| crystal | space group | method | ion-clamped dielectric constant (r²SCAN) |
|---|---|---|---|
| CsIF | I4/mmm, #139 | DFT-r2SCAN | 3.06 |
| demicheleite-(Br) (bismuth sulfobromide) | - | DFT-r2SCAN | 7.32 |